Calculated properties

Formula; Case; Theory; Remark; Result
bare NiSi(010), in the setting Pnma, whose b is the shortest axis; "Si atom (in H7NSi3; bonded to 2 H and N, and to Si and Ni of the surface) of reacted trisilylamine (split into H7NSi3 (on Ni and Si), H (on Si) and H (on Ni)), coverage 0.89 per nm²"; r2SCAN+rVV10; "the thin slab distorts; the surface is metastable, as it has a lower form; other products may be lower"; "shortest Si–H bond length 1.49 Å; largest bond length d(Si–H) 1.61 Å; d_Si-N 1.84 Å; Si–Si(surface) bond distance 2.37 Å; Si(adsorbate)-Ni(surface) bond distance 2.54 Å; vertical distance above the highest heavy atom of the adsorbate-free surface 1.7 Å"
bare amorphous InGaZnO4; Si atom (bonded to 2 H and 2 Cl) of intact adsorbed SiH2Cl2, coverage 0.86 per nm²; r2SCAN+rVV10; "one small patch, and a learned potential made the glass; at best metastable, as a reacted form is lower"; "shortest Si–H bond length 1.46 Å; largest bond length d(Si–H) 1.47 Å; shortest Si–Cl bond length 2.06 Å; largest bond length d(Si–Cl) 2.10 Å; vertical distance above the highest heavy atom of the adsorbate-free surface 1.4 Å"
amorphous Al₂O₃ surface with OH at an areal density of 7.2 nm⁻²; Si atom (bonded to 3 H and Cl, and to O of the surface) of intact adsorbed SiH3Cl, adsorbed at an areal density of 0.90/nm²; r2SCAN+rVV10; "one small patch, and a learned potential made the glass; the surface is metastable, as it has a lower form; a bond of the surface opens"; "shortest Si–H bond length 1.47 Å; largest bond length d(Si–H) 1.48 Å; d_Si-Cl 2.33 Å; Si(adsorbate)-O(surface) bond distance 1.92 Å; vertical distance above the highest heavy atom of the adsorbate-free surface 0.1 Å"
bare Ge(100), with buckled dimers (p(2×2)); "Si atom (in H8NSi3; bonded to 3 H and N; Si-N 1.75 Å) of reacted trisilylamine (split into H8NSi3 (on Ge) and H (on Ge)), coverage 0.78 per nm²"; r2SCAN+rVV10; other products may be lower; "shortest Si–H bond length 1.48 Å; largest bond length d(Si–H) 1.49 Å; vertical distance above the highest heavy atom of the adsorbate-free surface 1.8 Å"
amorphous SiO2 with 4.1 OH per nm²; "Si atom (in H2ISi; bonded to 2 H and I, and to O of the surface) of the adsorbed product of the step O-H* + SiH2I2 → O-SiH2I* + HI, coverage 0.69 per nm²"; r2SCAN+rVV10; "one small patch, and a learned potential made the glass; the surface is metastable, as it has a lower form; the product may have lower forms"; "shortest Si–H bond length 1.47 Å; largest bond length d(Si–H) 1.48 Å; d_Si-I 2.46 Å; Si(adsorbate)-O(surface) bond distance 1.62 Å; vertical distance above the highest heavy atom of the adsorbate-free surface 0.4 Å"
gaseous (diisopropylamino)silane (SiH3(NiPr2)); Si atom (bonded to 3 H and N), isolated molecule; r2SCAN+rVV10; -; "shortest Si–H bond length 1.48 Å; largest bond length d(Si–H) 1.49 Å; d_Si-N 1.72 Å"
pristine cobalt (0001) substrate; "Si atom (in H4Si2; bonded to 2 H and Si, and to 3 Co of the surface; one of 2 alike) of reacted Si2H6 (split into H4Si2 (on Co) and 2 × H (on Co)), adsorbed at an areal density of 1.19/nm²"; r2SCAN+rVV10; other products may be lower; "shortest Si–H bond length 1.49 Å; largest bond length d(Si–H) 1.66 Å; silicon–silicon bond length 2.55 Å; minimum adsorbate–substrate bond length d(Si–Co) 2.27 Å; maximum bond length r_max(Si–Co_surf) 2.29 Å; vertical distance above the highest heavy atom of the adsorbate-free surface 1.8 Å"
pristine copper (111) substrate; Si atom (bonded to 3 H and C, and to 2 Cu of the surface) of intact adsorbed SiH3Me, adsorbed at an areal density of 1.14/nm²; r2SCAN+rVV10; -; "shortest Si–H bond length 1.49 Å; largest bond length d(Si–H) 1.70 Å; d_Si-C 1.87 Å; minimum adsorbate–substrate bond length d(Si–Cu) 2.36 Å; maximum bond length r_max(Si–Cu_surf) 2.37 Å; vertical distance above the highest heavy atom of the adsorbate-free surface 2.1 Å"
clean MgO(100); "Si atom (bonded to 3 H and N; one of 2 alike) of intact adsorbed trisilylamine, adsorbed at an areal density of 0.71/nm²"; r2SCAN+rVV10; at best metastable, as a reacted form is lower; "shortest Si–H bond length 1.48 Å; largest bond length d(Si–H) 1.50 Å; d_Si-N 1.76 Å; vertical distance above the highest heavy atom of the adsorbate-free surface 2.9 Å"
Ir(111), with a quarter layer of O in fcc hollows (2×2); "Si atom (bonded to 3 H and N; one of 3 alike) of intact adsorbed trisilylamine, coverage 0.98 per nm²"; r2SCAN+rVV10; at best metastable, as a reacted form is lower; "shortest Si–H bond length 1.47 Å; largest bond length d(Si–H) 1.49 Å; d_Si-N 1.81 Å; vertical distance above the highest heavy atom of the adsorbate-free surface 2.0 Å"
clean TiN(100); "Si atom (in H9NSi3; bonded to 4 H and N, and to N of the surface) of reacted trisilylamine (rearranged), adsorbed at an areal density of 0.86/nm²"; r2SCAN+rVV10; other products may be lower; "shortest Si–H bond length 1.51 Å; largest bond length d(Si–H) 1.66 Å; d_Si-N 1.96 Å; Si(adsorbate)-N(surface) bond distance 1.89 Å; vertical distance above the highest heavy atom of the adsorbate-free surface 1.9 Å"
pristine molybdenum (110) substrate; "Si atom (in C6H16NSi; bonded to 2 H and N, and to 3 Mo of the surface) of reacted SiH3(NiPr2) (split into C6H16NSi (on Mo) and H (on Mo)), adsorbed at an areal density of 0.89/nm²"; r2SCAN+rVV10; other products may be lower; "shortest Si–H bond length 1.70 Å; largest bond length d(Si–H) 1.71 Å; d_Si-N 1.70 Å; minimum adsorbate–substrate bond length d(Si–Mo) 2.49 Å; maximum bond length r_max(Si–Mo_surf) 2.53 Å; vertical distance above the highest heavy atom of the adsorbate-free surface 1.9 Å"
gaseous bis(tert-butylamino)silane (SiH2(NHtBu)2); Si atom (bonded to 2 H and 2 N), free molecule; r2SCAN+rVV10; -; "shortest Si–H bond length 1.48 Å; largest bond length d(Si–H) 1.49 Å; shortest Si–N bond length 1.71 Å; largest bond length d(Si–N) 1.72 Å"
dimerized Si(100) (2×1) with a monolayer of H, one on each dimer atom; "surface Si atom (bonded to 2 H and 2 Si; 0.1 Å above the adsorbate-free surface's top heavy atom) beside reacted F2 (split into 2 × F (on Si)), adsorbed at an areal density of 0.85/nm²"; r2SCAN+rVV10; other products may be lower; "shortest Si–H bond length 1.48 Å; largest bond length d(Si–H) 1.49 Å; silicon–silicon bond length 2.35 Å"